{"formula": "SnGe11", "sg": "R3, #146", "case": "N incorporated on the Ge sublattice (site 2 of 7), 1 out of 44", "xc": "hybrid DFT (HSE06)", "density of states within about 0.4 eV of the Fermi level [states/eV per atom]": 0.068}
{"formula": "NiAu4Cu3", "sg": "Pmmm, #47", "case": "neutral Cu monovacancy (next to 8 Au, 2 Cu and 2 Ni), 32-site supercell, all Δμ = 0 relative to the elemental phases", "xc": "DFT (r2SCAN)", "defect formation energy [eV]": 0.51}
{"formula": "SnGeSSe", "sg": "P21/m, #11", "case": "2D sheet, 1 monolayer", "xc": "r²SCAN+rVV10", "ionization potential [eV]": 4.94}
{"formula": "AuAgS4", "sg": "P2/c", "case": "As substituting for S (site 1 of 2), 1 in 16", "xc": "r²SCAN+D3(BJ)", "remark": "doubtful: it includes the strain energy of another functional's geometry", "substitution energy [eV]": 0.68}
{"formula": "La4InTe3", "sg": "I4/mmm", "case": "(100) surface, 6.4 Å film", "xc": "DFT (PBEsol)", "work function [eV]": 3.33}
{"formula": "Au5BiS4", "sg": "P-1, #2", "xc": "hybrid DFT (HSE06)", "calculated widest gap near the Fermi level [eV]": 0.718, "calculated gap between filled and empty levels [eV]": 0.718}
{"formula": "Sc6O5", "sg": "C2/m", "case": "neutral Sc vacancy (site 1 of 2), 33-atom cell", "xc": "r²SCAN+rVV10", "density of states within about 0.4 eV of the Fermi level [states/eV per atom]": 0.446}
{"formula": "(10-10) BaPdO3 surface", "sg": "P63mc, #186", "case": "film thickness 19.6 Å", "xc": "HISS", "electron affinity [eV]": 1.60}
{"formula": "HfZrCS", "sg": "P-3m1", "case": "Se substituting for S, 1 in 8", "xc": "r²SCAN+SOC", "density of states within about 0.4 eV of the Fermi level [states/eV per atom]": 0.210}
{"formula": "BeZnS2", "case": "thin (010)-oriented layer, thickness ≈ 12 Å, indexed as {10-10} in the underlying hexagonal cell", "xc": "hybrid DFT (HSE06)", "calculated smallest direct gap [eV]": 4.388}
{"formula": "La6Ni4N6Sb3P", "sg": "Amm2, #38", "xc": "hybrid DFT (HSE06)", "calculated band gap [eV]": 0.00}
{"formula": "ScZrZn2", "sg": "P4/mmm, #123", "xc": "DFT (LDA)", "density of states within about 0.4 eV of the Fermi level [states/eV per atom]": 0.848}
{"formula": "(1 1 0) MgYPt2 surface", "sg": "P4/mmm, #123", "case": "film thickness 4.9 Å", "xc": "DFT (PBEsol)", "density of states within about 0.2 eV of the Fermi level [states/eV per atom]": 0.423}
{"formula": "(0 0 1) RhPtPd4 surface", "sg": "C2/m, #12", "case": "film thickness 12.6 Å", "xc": "HSE12", "density of states within about 0.2 eV of the Fermi level [states/eV per atom]": 0.840}
{"formula": "(0001) Mg3ZnAl3 surface", "sg": "P63/m, #176", "case": "film thickness 11.7 Å", "xc": "DFT (PBEsol)", "surface energy [J/m²]": 0.78}
{"formula": "PbCd7S8", "sg": "Amm2, #38", "case": "neutral Cd monovacancy (site 3 of 4), supercell of 32 atoms", "xc": "DFT (r2SCAN)", "mean outward shift of the defect site's first shell of neighbours [Å]": -0.065, "largest shift of a host atom [Å]": 0.249}
{"formula": "(1 1 0) ScTiIrNi surface", "sg": "F-43m, #216", "case": "film thickness 10.9 Å", "xc": "r²SCAN+rVV10", "surface energy [J/m²]": 1.81}
{"formula": "La4As3Se", "sg": "P2/c", "case": "neutral As-on-Se antisite, 32-atom cell, from the pure elements", "xc": "DFT (r2SCAN)", "defect formation energy [eV]": 1.08}
{"formula": "CaY8", "sg": "I4/mmm, #139", "case": "neutral interstitial C atom, in the yttrium-rich limit, using a cell of 27 atoms", "xc": "hybrid DFT (HSE06)", "remark": "doubtful: it includes the strain energy of another functional's geometry", "defect formation energy [eV]": -1.07}
{"formula": "FrRbK2Br3Cl", "sg": "Pm", "xc": "DFT (PBEsol)", "transverse speed of sound in a polycrystal [km/s]": 1.413, "elastic Debye temperature [K]": 139.0}
{"formula": "Zr4AsSe2S3", "sg": "C2/m, #12", "xc": "DFT (PBEsol)", "volume [Å³ per atom]": 21.2}
{"formula": "LuTaN2O", "sg": "Fmmm, #69", "xc": "hybrid DFT (HSE06)", "energy of formation [eV per atom]": -1.93}
{"formula": "NaCl-type GaTe", "case": "Pb incorporated on the Ga sublattice, 1 out of 27", "xc": "DFT (r2SCAN)", "substitution energy [eV]": 0.04}
{"formula": "(10-10) Rb2AuCl surface", "sg": "R-3m, #166", "case": "film thickness 5.4 Å", "xc": "hybrid DFT (HSE06)", "ionization potential [eV]": 4.67}